Simulation summary

Calculations on an O atom (bonded to 1 Ga and 2 Zn; 3.14 Å from the defect) at an O vacancy with one H 2.1 Å away (charge -1; as H on metal; the missing O was bonded to 1 Ga and 3 Zn; the metals nearest to the vacant site are Ga at 1.5 Å, Zn at 1.7 Å, Zn at 1.8 Å, Zn at 2.0 Å and Zn at 3.3 Å) in amorphous oxide with a metal composition of In:Ga:Zn = 1:1:2 with HSE06 on r2SCAN geometries (remark: such values missed their lab check; a learned potential made the glass; it may ionize in a larger cell; metals trap two of the electrons, and in HSE06 such forms are almost never as stable as charge +1) yield a quadrupole coupling C_Q of ¹⁷O of 5.10 MHz.
With RPBE, we obtain for interfacial Zr in the Ir(111)/Si3N4(0001) coincidence interface (beta polymorph of Si3N4) (one solute atom per 1.60 nm², matched at 25:3 surface cells, rotated by 30°, Si3N4 strained by 3.2% and 3.2%) (remark: the same calculation in r2SCAN missed its lab check; an idealized interface, with no sites tried inside the Si3N4; the fracture surfaces are metastable; includes a transfer of charge that parted faces wouldn't have) a Rice-Wang change in the work of separation per solute atom (negative if embrittling) (solute on the Si3N4 fracture surface) of 2.17 eV.
With r2SCAN-D4/SMD//B3LYP-D4, we obtain for SiGe etching by aqueous HF2⁻ plus NH4⁺ (cluster Si(GeH3)2(OH)-GeH3, Si-Ge bond broken) (3 further explicit waters, etchant at 1 mol/L, its parts already together, associative path) (remark: this method missed its lab check) a Gibbs energy of the reactant complex relative to the separated reactants (25 °C) of 14.7 kJ/mol, a Gibbs energy of the first transition state relative to the separated reactants (Si-F forms, 25 °C) of 54.2 kJ/mol, a Gibbs energy of the first intermediate relative to the separated reactants (adduct, 25 °C) of 38.4 kJ/mol, a Gibbs energy of the second intermediate relative to the separated reactants (with the bond broken and a new group on the center, 25 °C) of 44.5 kJ/mol, a Gibbs energy of the third transition state relative to the separated reactants (2 H transfers, 25 °C) of 40.1 kJ/mol and a Gibbs energy of the product complex relative to the separated reactants (25 °C) of -63.2 kJ/mol.
Calculations on the dissociation of adsorbed CH3OH into adsorbed CH3O and H on CH2CHCHCH2-precovered Ru(0001) (2.0 CH2CHCHCH2 per nm²) (1.02 nm² cell) with rev-vdW-DF2 (remark: not checked against measurements) yield a reaction energy (each species adsorbed separately) of -0.61 eV.
Calculations on an O atom (bonded to 3 In and 1 Zn; 3.94 Å from the defect) at interstitial H (charge +1; as a hydroxyl; nearest metals Zn at 2.3 Å, Zn at 2.5 Å, Zn at 2.5 Å, Zn at 2.5 Å and In at 2.6 Å) in a-InZnO (In:Zn = 1:3) with r2SCAN meta-GGA (remark: such values missed their lab check; a learned potential made the glass) yield a quadrupole coupling C_Q of ¹⁷O of -2.14 MHz and a field-gradient asymmetry η of 0.37.
With optB88-vdW//rev-vdW-DF2, we obtain for the formation of SiH3* and Cl* from SiH3Cl* on the Co/Si-terminated CoSi(100) slab at an initial coverage of 13.7 Si* per nm² (1.17 nm² cell) (remark: the same calculation in rev-vdW-DF2 missed its lab check on clean surfaces' barriers; it binds differently on the clean surface) an energy of the transition state less that on the clean surface, both relative to the gas of 1.34 eV.
With DD-PBE0 on HSE06 geometries, we obtain for a manganese–beryllium defect pair (Mn_{Ga}–Be_{Ga}) in wurtzite gallium nitride [P63mc, hexagonal] (charge +1, spin 1, about Cs symmetry, nucleus: Ga with 4 N at 1.92 to 2.02 Å, 3.16 Å from the atom with the most spin, mean of 2 alike) a quadrupole coupling eQVzz/h of ⁶⁹Ga of 26.2 MHz and a net spin on the atom (in its Voronoi cell) of 0.010 electrons.
With harmonic transition-state theory on r2SCAN+rVV10//rev-vdW-DF2, we obtain for the dissociation of adsorbed MoCl5 into adsorbed MoCl4 and Cl on CO-precovered Mo(321) (7.2 CO per nm²) (1.11 nm² cell) (remark: the same calculation in rev-vdW-DF2 missed its lab check on clean surfaces' barriers; the layer rearranges into a higher form than its reference, and a lower one may exist; any barrier to entering the layer is left out; may be too fast, as any rise to the separated fragments isn't counted) a log10 of the reaction probability per collision from the gas (300 °C, if the layer doesn't block it) of 0.0.
Calculations on the transition state of the gas-phase protolysis SiH(N(CH3)2)(OH)2 + H2O → Si(N(CH3)2)(OH)3 + H2 (singlet path) with ωB97X-D3(BJ) yield a Si-H distance (breaking bond) of 1.79 Å, a Si-H Mayer bond order (breaking bond) of 0.51, a H-O distance (breaking bond) of 1.12 Å, a H-O Mayer bond order (breaking bond) of 0.55, a Si-O distance (forming bond) of 1.85 Å and a Si-O Mayer bond order (forming bond) of 0.70.
Calculations on an interstitial Ag solute atom in hydrogenated amorphous silicon carbonitride SiCN:H (39% H) (Fermi level at mid-gap) with r2SCAN+rVV10 on r2SCAN geometries (remark: not checked against measurements; the glass is a bond-switching model; no lower charge was tried) yield a most stable charge state of -1 e.
Calculations on a near-interface C dangling bond with three Si back-bonds at SiO2 on both polar faces of 4H-SiC, in model 3 (0.8 Å into the 4H-SiC from interface 2, the C face, (000-1), of 4H-SiC against SiO2, total charge 0, reaction: C• + H2 → C-H + H) with r2SCAN+rVV10 (remark: one path at one site in one model; the same calculation in HSE06 missed its lab check) yield a forward barrier of 0.20 eV, a reverse barrier of 0.19 eV and a reaction energy (final less initial state) of 0.01 eV.
With transition-state theory on r2SCAN+rVV10 with PBEsol's prefactor, we obtain for the Ir monomer at an A step (square microfacet) on Pd(111) (remark: this method missed its lab check on barriers; the adatom is metastable, as it's lower once it enters or rearranges the surface; functionals disagree on its spin; the slab's magnetism may be an artefact; the prefactor is assumed, and may be tenfold off; only a scale, as the barrier is under 3 kT) a rate per path of descending the step by exchange (25 °C) of 9.6e+11 s⁻¹, a rate per path of descending the step by exchange (100 °C) of 1.1e+12 s⁻¹, a rate per path of descending the step by exchange (250 °C) of 1.4e+12 s⁻¹ and a rate per path of descending the step by exchange (400 °C) of 1.5e+12 s⁻¹.
With ωB97M-V/SMD//B3LYP-D4, we obtain for Ta–O bond cleavage in TaO(OH)2-OTaO(OH)2 (a cluster model of Ta2O5) by OH⁻ in aqueous solution (3 further explicit waters, etchant at 1 mol/L, hydrolysis) (remark: this method missed its lab check; includes the metal's uptake of water; the metal may hold too few waters; forms with a further bridge, which can be much lower, were left out) an electronic energy of the reactant complex relative to the separated reactants of -223.9 kJ/mol, an electronic energy of the transition state relative to the separated reactants (Ta-O breaks) of -172.8 kJ/mol and an electronic energy of the product complex relative to the separated reactants of -178.2 kJ/mol.
Calculations on Zn on Si's site near the interface of amorphous SiO2 on amorphous InGaZnO4 (1.0 Å into the amorphous SiO2 from interface 1, at a site bonded to 4 O) with HSE06 hybrid DFT (remark: one site in one model) yield a net spin moment (charge state 0) of 2 μB, a length of the Zn atom's shortest bond, to O (charge state 0) of 1.896 Å, an intrinsic atomic orbital (IAO) charge of the Zn atom (charge state 0) of 1.55 e and a largest Hirshfeld spin of one atom, on O (charge state 0) of 0.78 μB.
Calculations on a near-interface O vacancy in a-Al2O3/β-Ga2O3(-201) (3.1 Å into the amorphous Al2O3 from interface 1, at a site bonded to 3 Al) with r2SCAN meta-GGA (remark: one site in one model; one charge is only metastable; the same calculation in HSE06 missed its lab check) yield a transition level above valence band of β-Ga2O3 (+1/0) of 3.48 eV.
Calculations on In/Gd co-substituted AlN in the layered hexagonal phase, kept flat, with cation-site fractions of 4.17% and 4.17%, respectively (stress-free, one quasi-random Al44In2Gd2N48 cell) with HSE06 on r2SCAN+rVV10 geometries (remark: not checked against measurements) yield an energy relative to the wurtzite phase of 246.3 meV per formula unit.
Calculations on the H interstitial at the SiO2/Si0.75Ge0.25(110) interface (Si0.75Ge0.25 strained to Si) (2.2 Å into the Si0.75Ge0.25 from interface 1, bonded to 2 Si at charge +1, bonded to 1 Si at charge -1) with HSE06 hybrid DFT (remark: one site in one model; shallow levels aren't counted) yield a stable charge with the Fermi level at the VBM of Si0.75Ge0.25 of 1 e and a stable charge with the Fermi level at the CBM of Si0.75Ge0.25 of -1 e.
With r2SCAN+rVV10, we obtain for free-standing GeO2 in the rutile structure (P42/mnm, (101) slab, thickness = 6 cation layers) (in-plane lattice relaxed, with areas as cut, bare) (remark: not checked against measurements) a lower principal in-plane strain from the bulk's lattice (positive if tensile) of -1.25 %, a higher principal in-plane strain from the bulk's lattice (positive if tensile) of -1.02 % and an energy gained by relaxing the in-plane lattice of 8.1 meV per cation.
With HISS, we obtain for an aluminum monovacancy in rhombohedral lanthanum aluminate [R-3c, rhombohedral] (net spin 1 μB at charge 0 and 0 μB at charge -1) (remark: the same atoms are lower as another defect; one charge is never the lowest (negative U); such values missed their lab check) a vertical emission energy if radiative (electron capture at charge 0) of 2.77 eV, a vertical photoionization energy (electron release from charge -1) of 6.11 eV and a vertical photoionization energy (hole release from charge 0) of 3.39 eV.
With TASK, we obtain for O vacancy with added F near the amorphous La2O3/amorphous SiO2 interface (1.8 Å into the amorphous La2O3 from interface 1) (remark: one site in one model; shallow levels aren't counted; includes a wider rearrangement of the stack) a stable charge with the Fermi level at the VBM of amorphous La2O3 of 3 e and a stable charge with the Fermi level at the CBM of amorphous La2O3 of -1 e.
With DD-PBE0 on HSE06 geometries, we obtain for a vacancy–carbon defect pair (V_{O}–C_{O}) in beta-gallium oxide [C2/m, monoclinic] (charge -1, spin 1/2, on the O site with 3 Ga at a mean 1.91 Å and the O site with 4 Ga at a mean 2.01 Å, about Cs symmetry, nucleus: O with 3 Ga at 1.83 to 1.93 Å, 1.86 Å from the atom with the most spin, mean of 2 alike) (remark: this charge is never the stable one) an isotropic ¹⁷O hyperfine coupling a of -56.1 MHz, an axial ¹⁷O hyperfine coupling b (A∥ = a + 2b) of -10.9 MHz, a quadrupole coupling eQVzz/h of ¹⁷O of 6.67 MHz and a net spin on the atom (in its Voronoi cell) of 0.067 electrons.
With r2SCAN on r2SCAN+rVV10 geometries, we obtain for a free-standing (111) film of 6 cation layers cut from monoclinic (P21/c) ZrO2 (bare, doped with 1 Si for Zr per 49 Å² cell, dopants in the outermost cation layer) (remark: the same calculation in r2SCAN+rVV10 missed its lab check) a segregation energy from the film's middle (negative if favorable) of -1.597 eV per Si.
Calculations on a vacancy–fluorine defect pair (V_{O}–F_{O}) in C-type yttrium oxide (charge 0, spin 1/2, about C1 symmetry) with DD-PBE0 on HSE06 geometries yield a net spin on all the F atoms of 0.05 electrons, a net spin on all the O atoms of 0.31 electrons and a net spin on all the Y atoms of 0.64 electrons.
With r2SCAN on r2SCAN+rVV10 geometries, we obtain for a Cl atom (bonded to P) of intact adsorbed PCl3 on hydroxylated (-111) face of monoclinic-phase HfO2 bearing 2.3 terminal and 2.3 bridging OH groups per square nanometer (coverage 0.76 per nm²) (remark: at best metastable, as a reacted form is lower) a Bader charge of Cl (ground state) of -0.52 e, a Bader charge of Cl (with the core hole, counting its charge) of 0.12 e and an adsorbate's gain of Bader electrons with the core hole (which overstates the charge transfer) of 0.21.
With HSE06 hybrid DFT, we obtain for an added S atom (bonded to 1 H at 1.33 Å and 1 Si at 2.13 Å with an angle of 93°; 0.4 Å into the amorphous Si4O5N2 from the interface) at a Si dangling bond (backed by three Si, a model of the Pb1 centre) with added SH (charge 0; 0.4 Å into the Si from the interface) in a stack of Si4O5N2 on (001) silicon (remark: one small model of the interface) an intrinsic-atomic-orbital (IAO) charge of S (ground state) of -0.17 e.
With RPBE ΔSCF on r2SCAN+rVV10 geometries, we obtain for an N atom (in H3N2; bonded to H and N, and to 2 Cu of the surface) of the adsorbed product of the step N2H4 → NHNH2* + H* (N2H4 dissociates at a bond to H) on adsorbate-free Cu (111) facet (coverage 1.14 per nm²) (remark: not checked against measurements; the product may have lower forms) a core-level N 1s binding-energy shift (relative to N bonded to 2 H and N in gaseous N2H4, after adding the adsorbate-free surface's work function) of -2.68 eV.
With r2SCAN meta-GGA, we obtain for P on Ge's site next to interstitial O in zinc-blende SiGe [F-43m] (an ordered alloy, charge +1, Cs symmetry, atom: the defect's P, with 4 Si and 1 O as neighbours) an on-site force constant (stiffest axis, with all other atoms held) of 15.7 eV/Å², an on-site force constant (middle axis, with all other atoms held) of 12.2 eV/Å² and an on-site force constant (softest axis, with all other atoms held) of 11.1 eV/Å².
Calculations on an extra V atom in amorphous W4N (relaxed from the largest voids, mean over sites) with r2SCAN meta-GGA (remark: a learned potential made the glass) yield a Bader charge of V (at the easiest hop's saddle) of 0.97 e, a Bader volume of V (at the easiest hop's saddle) of 9.8 Å³, a magnetic moment of V (at the easiest hop's saddle) of 0 μB and a distance from V to its nearest atom (at the easiest hop's saddle) of 1.94 Å.
With r2SCAN-D4/SMD//B3LYP-D4, we obtain for the aqueous cleavage of the Si-O bond of Si(OH)2-O in the ring Si(OH)2O(SiH2O)4 (a cluster model of SiO2) by HF2⁻ with NH4⁺ (3 further explicit waters, etchant at 1 mol/L, its parts already together, associative path) (remark: this method missed its lab check) a Gibbs energy of the reactant complex relative to the separated reactants (25 °C) of 2.5 kJ/mol, a Gibbs energy of the first transition state relative to the separated reactants (Si-F forms, 25 °C) of 37.9 kJ/mol, a Gibbs energy of the first intermediate relative to the separated reactants (adduct, 25 °C) of 19.5 kJ/mol, a Gibbs energy of the second intermediate relative to the separated reactants (adduct, 25 °C) of 25.2 kJ/mol, a Gibbs energy of the third transition state relative to the separated reactants (Si-O breaks, 25 °C) of 36.5 kJ/mol and a Gibbs energy of the product complex relative to the separated reactants (25 °C) of 3.4 kJ/mol.
Calculations on a vacant Si site near the boundary between SiO2 and a Si(111) substrate (3.8 Å into the Si from interface 2, at a site bonded to 4 Si) with TASK (remark: one site in one model; a metastable level in HSE06; the defect moves or rebonds away from this site; a nearby site is lower; a lower state of another sort isn't counted; the same calculation in HSE06 missed its lab check) yield a transition level above valence band of Si (+2/+1) of 0.59 eV.
Calculations on a free-standing 1.58 nm diameter [110] nanowire of NbP [I41md] (58 atoms per repeat, as Nb29P29, 300 K, current along the wire) with RPBE on rescaled r2SCAN geometries (remark: not checked against measurements; partly reconstructed from the ideal cut; functionals differ widely on its moments) yield a ballistic conductance of 5.20 G₀, a ballistic conductance per cross-sectional area of 0.203 ×10¹⁵ S/m², a ratio to the bulk's ballistic conductance per area of 2.96, a ratio to the bulk's conductivity (at the same constant relaxation time) of 0.986 and a share of the ballistic conductance in the majority spin channel of 59 %.
Calculations on one impact of a neutral 35 eV Ar atom on amorphous SiO2 bearing F, in a rearranged configuration (incident along the normal, aimed at a point 0.1 Å from the highest Si atom, on a line that passes 0.89 Å from F 0.8 Å above the top and 0.10 Å from Si 0.4 Å below the top, slab at 0 K, depths below the host's highest atom, negative above it) with r2SCAN molecular dynamics (remark: one trajectory, not a mean; a learned potential made the glass) yield a gain in potential energy (at 1 fs) of -0.01 eV, a gain in potential energy (at 6 fs) of 0.11 eV, a gain in potential energy (at 11 fs) of 1.57 eV, a gain in potential energy (at 16.4 fs) of 7.98 eV, a gain in potential energy (at 17.5 fs) of 9.09 eV and a gain in potential energy (at 23.9 fs) of 7.00 eV.